Simulation summary

manganese at the (10-13)[1-210] symmetric tilt grain boundary in hcp ruthenium (substituting for Ru 3.6 Å from the boundary plane, one solute atom per 0.67 nm²) was studied in r²SCAN (remark: this method missed its lab check), where its segregation energy relative to a substitutional site in bulk Ru (negative = favorable segregation) equals 0.01 eV.